Simulation summary

HSE06+D3 gives InGaTeO₆ (space group P4₂nm) a theoretical direct band gap of 2.96 eV, a crystal density of 6.79 g/cc and an E_compound − E_competing phases of 37 meV/atom.
r²SCAN+D4 predicts that CdI (space group C2/m) has a theoretical direct band gap of 2.46 eV.
hybrid DFT (HSE06) predicts that Cs₂ICl (space group R3̄m) has a theoretical direct band gap of 5.47 eV.
HSE06+D3 gives vacancy-ordered double perovskite K2PdCl6 (space group Fm-3m) a theoretical direct band gap of 2.28 eV, a crystal density of 2.99 g/cc and an E_compound − E_competing phases of -68 meV/atom.